{"formula": "gas-phase reaction SiF3CH3 → CH3 + SiF3", "xc": "optB88-vdW//PBE0-D3(BJ)", "ΔH_rxn at 298 K [kJ/mol]": 400.3}
{"formula": "bimolecular oxidative-addition reaction between Ru(CH2CHCH2)2(g) and H2(g) producing RuH2(CH2CHCH2)2(g)", "xc": "CCSD(T)//ωB97X-D3(BJ)", "remark": "the same calculation in ωB97M-V missed its lab check on transition metals' reaction enthalpies", "heat of reaction ΔH at 298 K [kJ/mol]": -100.3}
{"formula": "gas-phase reaction Al(CH3CH(CH2)CH3)3 → AlH(CH3CH(CH2)CH3)2 + CH3C(CH2)CH3", "xc": "rev-vdW-DF2//PBE0-D3(BJ)", "remark": "the same calculation in ωB97M-V missed its lab check", "ΔH_rxn at 298 K [kJ/mol]": 94.9}
{"formula": "gas-phase silylation reaction SnCl4 + SiH2Cl2 → Sn(SiHCl2)Cl3 + HCl", "xc": "PBE0-D3(BJ)//ωB97X-D3(BJ)", "remark": "not checked against measurements", "heat of reaction ΔH at 298 K [kJ/mol]": 37.3}
{"formula": "the gas-phase reaction SiBrCl3 → SiBrCl2 + Cl", "xc": "ωB97M(2)//PBE0-D3(BJ)", "remark": "not checked against measurements", "ΔH_rxn at 298 K [kJ/mol]": 452.5}
{"formula": "the gas-phase reaction RhCp(CO)2 + H2 → RhH(CO)2 + CpH", "xc": "PBE0-D3(BJ)", "remark": "not checked against measurements", "heat of reaction at 298 K (ΔH, negative if exothermic) [kJ/mol]": 173.0, "reaction entropy at a temperature of 298 K and a pressure of 1 bar [J/(mol K)]": 67}
{"formula": "gas-phase silylation reaction Al(CH3)2Cl + Si2H6 → Al(SiH3)(CH3)2 + SiH3Cl", "xc": "r2SCAN-D4//ωB97X-D3(BJ)", "remark": "not checked against measurements", "heat of reaction ΔH at 298 K [kJ/mol]": 86.6}
{"formula": "the gas-phase reaction MoO2(acac)2 → MoO(acac)2 + O", "case": "acac: acetylacetonate", "xc": "ωB97M(2)//PBE0-D3(BJ)", "remark": "not checked against measurements; a ground state's spin is unsure", "ΔH_rxn at 298 K [kJ/mol]": 530.0}
{"formula": "gas-phase reaction Al(CH3CH(CH2)CH3)2(dmap) → Al(CH3CH(CH2)CH3)2 + dmap", "case": "dmap: 1-dimethylamino-2-propoxide", "xc": "PBE0-D3(BJ)", "remark": "not checked against measurements", "ΔH_rxn at 298 K [kJ/mol]": 541.5, "entropy change on reaction at a temperature of 298 K and a pressure of 1 bar [J/(mol K)]": 234}
{"formula": "gas-phase reaction SiH3OCH(CH3)2 → CH3C(CH3)O + SiH4", "xc": "CCSD(T)//PBE0-D3(BJ)", "remark": "not checked against measurements", "ΔH_rxn at 298 K [kJ/mol]": 134.1}
{"formula": "gas-phase reaction SiH3Me → SiHMe + H2", "xc": "ωB97M-V//PBE0-D3(BJ)", "heat of reaction at 298 K (ΔH, negative if exothermic) [kJ/mol]": 233.0, "reaction Gibbs energy, Δ_rG, at T = 298 K and p = 1 bar [kJ/mol]": 192, "reaction Gibbs energy, Δ_rG, at T = 500 K and p = 1 bar [kJ/mol]": 164, "reaction Gibbs energy, Δ_rG, at T = 700 K and p = 1 bar [kJ/mol]": 136}
{"formula": "bimolecular oxidative-addition reaction between IrCl(CO)2(g) and SiH2Cl2(g) producing IrH(SiHCl2)Cl(CO)2(g)", "xc": "r2SCAN-D4//ωB97X-D3(BJ)", "remark": "the same calculation in ωB97M-V missed its lab check on transition metals' reaction enthalpies", "heat of reaction ΔH at 298 K [kJ/mol]": -119.0}
{"formula": "gas-phase silylation reaction SiH3Cl + SiH4 → Si2H6 + HCl", "xc": "CCSD(T)//ωB97X-D3(BJ)", "remark": "not checked against measurements", "heat of reaction ΔH at 298 K [kJ/mol]": 87.7}
{"formula": "gas-phase abstraction Ni(EtCp)2 + H → Ni(cyclo[C(CH2CH2)CHCHCHCH])(EtCp) + H2", "xc": "PBE0-D3(BJ)//ωB97X-D3(BJ)", "remark": "the same calculation in ωB97M-V missed its lab check on transition metals' reaction enthalpies", "heat of reaction ΔH at 298 K [kJ/mol]": -9.1}
{"formula": "gas-phase reaction Al(CH3)ClF → Al(CH3)Cl + F", "xc": "r2SCAN-D4//PBE0-D3(BJ)", "remark": "not checked against measurements", "ΔH_rxn at 298 K [kJ/mol]": 642.6}
{"formula": "gas-phase reaction GeH3(OH) → GeH2 + H2O", "xc": "r2SCAN-D4//PBE0-D3(BJ)", "remark": "not checked against measurements", "heat of reaction at 298 K (ΔH, negative if exothermic) [kJ/mol]": 181.1}
{"formula": "gas-phase reaction SnBr4 + HF → SnFBr3 + HBr", "xc": "ωB97M-V//PBE0-D3(BJ)", "remark": "not checked against measurements", "heat of reaction at 298 K (ΔH, negative if exothermic) [kJ/mol]": 42.6, "reaction Gibbs energy, Δ_rG, at T = 298 K and p = 1 bar [kJ/mol]": 37, "reaction Gibbs energy, Δ_rG, at T = 500 K and p = 1 bar [kJ/mol]": 32, "reaction Gibbs energy, Δ_rG, at T = 700 K and p = 1 bar [kJ/mol]": 26}
{"formula": "gas-phase reaction SiHF3 → SiF2 + HF", "xc": "r2SCAN-D4//PBE0-D3(BJ)", "remark": "not checked against measurements", "ΔH_rxn at 298 K [kJ/mol]": 307.6}
{"formula": "protonolysis reaction Al(CH3)2Cl(g) + CH3OH(g) → Al(CH3O)(CH3)Cl(g) + CH4(g)", "xc": "r2SCAN-D4//ωB97X-D3(BJ)", "heat of reaction ΔH at 298 K [kJ/mol]": -143.8}
{"formula": "insertion HfF4(g) + SiH2(g) → Hf(SiH2F)F3(g)", "xc": "r2SCAN-D4//ωB97X-D3(BJ)", "remark": "the same calculation in ωB97M-V missed its lab check on transition metals' reaction enthalpies", "heat of reaction ΔH at 298 K [kJ/mol]": -134.0}
{"formula": "gas-phase reaction Al(CH3CH(CH3)O)(CH3)2 + Si(OH)3(Si(OH)3) → Al(Si(OH)3)(CH3)2 + Si(OH)3(OCH(CH3)2)", "case": "second reactant: a molecular model of an oxygen vacancy, which is an Si-Si bond; surface modeled: silica", "xc": "PBE0-D3(BJ)//ωB97X-D3(BJ)", "remark": "not checked against measurements; the pair has a much lower bound form, so the molecule may stay on the site instead", "heat of reaction ΔH at 298 K [kJ/mol]": 21.6}
{"formula": "the gas-phase ligand exchange MoO2F2 + SiH3N(CH3)2 → MoO2(N(CH3)2)F + SiH3F", "xc": "PBE0-D3(BJ)//ωB97X-D3(BJ)", "remark": "not checked against measurements", "heat of reaction ΔH at 298 K [kJ/mol]": -63.3}
{"formula": "gas-phase silylation reaction ZrCl4 + SiH4 → Zr(SiH3)Cl3 + HCl", "xc": "PW6B95-D3(BJ)//ωB97X-D3(BJ)", "remark": "not checked against measurements", "heat of reaction ΔH at 298 K [kJ/mol]": 196.5}
{"formula": "gas-phase reaction MoCp2H2 + NH3 → MoCpH2(NH2) + CpH", "xc": "ωB97M-V//PBE0-D3(BJ)", "remark": "not checked against measurements; a ground state's spin is unsure", "heat of reaction at 298 K (ΔH, negative if exothermic) [kJ/mol]": 217.3, "reaction Gibbs energy, Δ_rG, at T = 298 K and p = 1 bar [kJ/mol]": 198, "reaction Gibbs energy, Δ_rG, at T = 500 K and p = 1 bar [kJ/mol]": 185, "reaction Gibbs energy, Δ_rG, at T = 700 K and p = 1 bar [kJ/mol]": 171}